DFT results

[hybrid DFT (HSE06)] L12 Ni₃Cr (remark: doubtful: the cell isn't fully relaxed): D(E) averaged from about 0.2 eV below to about 0.2 eV above E_F = 0.392 states/eV per atom, degree of spin polarisation around E_F = 75.92 %, maximum spin magnetic moment on a single atom = 3.610 Bohr magnetons
[r2SCAN+SOC] NbTiSi2 (Amm2): D(E) averaged from about 0.2 eV below to about 0.2 eV above E_F = 0.565 states/eV per atom, avg. Fermi velocity v_F = 3.913 10⁵ m/s